DFT results

- monoclinic Ba3PtPd4Au4 (C2/m, No. 12), SL with (m, n) = (1, 1): HSE06 average volume per atom 22 Å³ per atom
- ScInTeSe (Pm), 1 + 1 superlattice: PBEsol DOS within ~0.4 eV of EF 0.470 states/eV per atom
- UCuP2 (P4/nmm): r²SCAN DOS within ~0.4 eV of EF 0.599 states/eV per atom, spin polarization near the Fermi level 75.14 %, highest spin magnetic moment among all atomic sites 2.184 μ_B
- cubic K2FeRuO6 (Fm-3m, No. 225), SL with (m, n) = (1, 1): LDA (VWN) total magnetic moment per atom 0.3 μB per atom